With DFT-PBEsol, we obtain for cleavage along a (0001) plane doped with V at Co sites in Co (cobalt) (space group #194) (vanadium sheet concentration 4.78/nm², equivalent to 1 in every 4 primitive planar cells, neutral supercell, split at an interlayer distance of 1.98 Å) a traction at a rigid opening displacement of 0.25 Å of 28.4 GPa, a traction at a rigid opening displacement of 0.45 Å of 35.8 GPa, a traction at a rigid opening displacement of 0.55 Å of 36.5 GPa, a traction at a rigid opening displacement of 0.65 Å of 36.0 GPa, a traction at a rigid opening displacement of 0.9 Å of 31.5 GPa and a traction at a rigid opening displacement of 1.4 Å of 19.4 GPa. Calculations on (111) cleavage of Al3Sc (scandium trialuminide) (space group #221) (L12 structure, cut between atomic planes 2.36 Å apart, with Al and Sc outermost on both sides) with DFT (r2SCAN) yield a traction at a rigid opening displacement of 0.15 Å of 9.43 GPa, a traction at a rigid opening displacement of 0.3 Å of 15.3 GPa, a traction at a rigid opening displacement of 0.45 Å of 18.2 GPa, a traction at a rigid opening displacement of 0.6 Å of 19.0 GPa, a traction at a rigid opening displacement of 0.8 Å of 18.0 GPa and a traction at a rigid opening displacement of 1.05 Å of 15.1 GPa. Calculations on cleavage along a (111) plane doped with P at Cu sites in Cu (copper) (space group #225) (phosphorus sheet concentration 4.52/nm², equivalent to 1 in every 4 primitive planar cells, neutral supercell, split at an interlayer distance of 2.06 Å) with DFT (r2SCAN) yield a traction at a rigid opening displacement of 0.25 Å of 15.4 GPa, a traction at a rigid opening displacement of 0.45 Å of 18.0 GPa, a traction at a rigid opening displacement of 0.65 Å of 17.0 GPa, a traction at a rigid opening displacement of 0.9 Å of 14.0 GPa, a traction at a rigid opening displacement of 1.4 Å of 7.97 GPa and a traction at a rigid opening displacement of 2.2 Å of 2.78 GPa. With DFT (r2SCAN), we obtain for cleavage through a sheet of interstitial H in the (111) plane of Al (space group Fm-3m) (14.52 H per nm² or 1 per primitive cell of the plane, neutral cell, cut between atomic planes 2.30 Å apart) (remark: the guests by themselves already part the crystal) a traction at a rigid opening displacement of 2.2 Å of 1.68 GPa.